r2SCAN predicts that magnesium aluminum tin oxide (MgAl2SnO6) (#146) has a volume of 9.8 A^3/atom.
r2SCAN gives K4H(OH)3 (#160) a volume of 16.1 A^3/atom.
the study of a defect (r2SCAN, against HSE06's band edges, with one trapped carrier's self-interaction removed) gives substitutional sodium on the zinc site (NaZn) in Cs8LiZn10AsS16 (#1) a dopant formation energy ΔEf at EF = E_VBM + Eg/2 of -0.11 eV.
r2SCAN predicts that barium titanium nitride (BaTi16N20) (#166) has a heat of formation of -1.74 eV per atom.
r2SCAN gives magnesium tin telluride (Mg7SnTe8) (#216) a ρ of 3.86 g cm⁻³, a formation energy ΔEcp relative to the most competing phases of 63 meV/atom and a cohesive energy Ec of 2.99 eV per atom.
HSE06 with spin-orbit coupling gives rubidium thallium tin oxide (RbTlSn2O3) (#198) an Eg,dir − Eg (HSE06+SOC) of 0.04 eV and a HSE06 energy gap without minus with spin-orbit interaction of 0.08 eV.
r2SCAN predicts that the (0001) surface of Gd3YO6 (R-3) has a surface energy σ of 1.28 J/m².
r2SCAN gives Hf5C4Bi3 (#12) a ρ of 11.56 g cm⁻³, a formation energy ΔEcp relative to the most competing phases of 54 meV/atom, a cohesive energy Ec of 6.53 eV per atom and a D(EF) of 0.22 per eV per atom.